Simulation summary

When the ordered ZnS0.6Se0.2Te0.2(100) surface (space group Imm2, #44) (t_film = 8.0 Å) is calculated with PBEsol+D3(BJ), the ionization energy is 5.13 eV.
We ran GGA-PBEsol on Ga on the Ge site (GaGe) in rutile GeO2 (space group P42/mnm, #136) (1-in-8 replacement) and found that its substitution energy is 1.30 eV.
When ordered Nb2Si0.5GeSn1.5 (space group Imm2, #44) is calculated with RPBE, the density of states within about 0.4 eV of the Fermi level is 0.668 states/eV per atom.
We ran HSE06@PBE on a two-dimensional (2D) nanosheet of ordered In0.5Ga0.5Se (space group P63mc, #186) (3 monolayers) (remark: doubtful) and found that its electron affinity is 4.61 eV.
We ran SCAN on a neutral Ti-on-Nb antisite defect (TiNb) in TiNbS4 (space group P-6m2, #187) (supercell size: 24 atoms) and found that its density of states within about 0.4 eV of the Fermi level is 0.424 states/eV per atom.
We ran r²SCAN on the half-Heusler MnNiSb(110) surface (space group F-43m, #216) (t_film = 6.2 Å) and found that its density of states within about 0.2 eV of the Fermi level is 0.295 states/eV per atom, its spin polarisation near the Fermi level is 50.63 % and its largest spin moment on one atom is 4.034 μB.
When Hf on the La site (HfLa) in LaB4C2 (space group Amm2, #38) (1-in-4 replacement) is calculated with TPSS, the density of states within about 0.4 eV of the Fermi level is 0.183 states/eV per atom.
We ran LDA on the Sn2CuAu(010) surface (space group Imm2, #44) (t_film = 15.7 Å) and found that its work function is 4.73 eV.
We ran GGA-PBEsol on a neutral Zr-site vacancy (VZr) in NbZrN2 (space group P3m1, #156) (supercell size: 36 atoms) and found that its mean outward shift of the defect site's first shell of neighbours is 0.062 Å and its largest shift of a host atom is 0.079 Å.
When a neutral Ag-site vacancy (VAg) in anti-CdI2-type Ag2O (supercell size: 27 atoms) is calculated with LDA, the density of states within about 0.4 eV of the Fermi level is 0.583 states/eV per atom.
We ran GGA-PBE on Mg on the Y site (MgY) (site 2 of 2) in ScLuY2O6 (space group P3m1, #156) (1-in-8 replacement) and found that its lattice constant a is 3.575 Å, its lattice constant c is 11.61 Å, its mean distance from the doped site to its 7 nearest neighbours is 2.446 Å and its change in volume per atom is -0.202 %.
We ran GGA-PBEsol on the Zn3S2Se(11-20) surface (space group P3m1, #156) (t_film = 7.7 Å) and found that its electron affinity is 3.67 eV.